crystal, case, functional, "d(H–Ga) at the defect (64-atom host supercell, 1 k-point) [Å]", "mean bond length d_S–Ga from the defect S to its 3 nearest Ga atoms (64-atom host supercell, 1×1×1 k-mesh) [Å]"
GaAs, "(S_As–H_i) defect complex, q = 0, C3v", HSE06 at r²SCAN's lattice, 1.615, 2.383